cubic CsO$_4$Cl (+1% axial strain along [110] at fixed cross-section) was studied in PBE, where its effective mass of electrons equals 0.57 mₑ. anatase-type tin dioxide was studied in PBE, where its energy per atom referenced to the P6222 structure equals -328.8 meV per atom.